DFT results

According to DFT (LDA), ordered Ga0.5Al0.5As0.25P0.5Sb0.25 in Cmm2, No. 35 has an excess enthalpy over a mechanical mixture of Cmm2 Ga2Al2As3Sb and Cmm2 Ga2Al2P3Sb of 2.820 meV/atom.